Simulation summary

BaYF<sub>5</sub> in No. 15 / DFT (r2SCAN) / bulk over shear modulus: 2.38 / longitudinal sound speed: 4.89 km/s / transverse sound speed: 2.54 km/s / mean sound speed: 2.84 km/s / Debye temperature: 343 K / minimum lattice thermal conductivity: 0.91 W/(m K)
Ba<sub>3</sub>Pd<sub>4</sub>P<sub>4</sub> in No. 12 / DFT (r2SCAN) (remark: metallic, and in good metals electrons carry most of the heat) / bulk over shear modulus: 2.27 / longitudinal sound speed: 4.22 km/s / transverse sound speed: 2.22 km/s / mean sound speed: 2.49 km/s / Debye temperature: 265 K / minimum lattice thermal conductivity: 0.62 W/(m K)